Computed values

At the PBEsol level, SnHfZrPb3O9 [Pm] (+1% uniaxial strain along [100]) shows a harmonic average of the effective mass of holes over crystal directions of 0.762 m_0, a strain energy of 0.572 meV/atom and a uniaxial stress σ (positive in tension) of 1.525 GPa. At the r2SCAN level, HgZn5Se6 [Pm] shows a harmonic average of the effective mass of holes over crystal directions of 0.273 m_0. At the PBE level, InY2BN4 [Cm] (remark: doubtful: the gap is so narrow that the bands may be inverted) shows a harmonic average of the effective mass of holes over crystal directions of 1.174 m_0. At the PBEsol level, ordered MgS0.625Se0.375 [P3m1] shows a harmonic average of the effective mass of holes over crystal directions of 0.741 m_0.